Simulation summary

Calculations on cubic NbC [Fm3̄m] (tensile loading in the [110] direction, uniaxial stress state) with DFT-r2SCAN (remark: past the first instability in r2SCAN) yield a d(Nb–C) of the most stretched bond at tensile strain ε = 25% of 2.468 angstrom, a d(Nb–C) of the most stretched bond at tensile strain ε = 27.5% of 2.496 angstrom, a d(Nb–C) of the most stretched bond at tensile strain ε = 30% of 2.526 angstrom, a d(Nb–C) of the most stretched bond at tensile strain ε = 32.5% of 2.556 angstrom, a d(Nb–C) of the most stretched bond at tensile strain ε = 35% of 2.587 angstrom and a d(Nb–C) of the most stretched bond at tensile strain ε = 37.5% of 2.618 angstrom.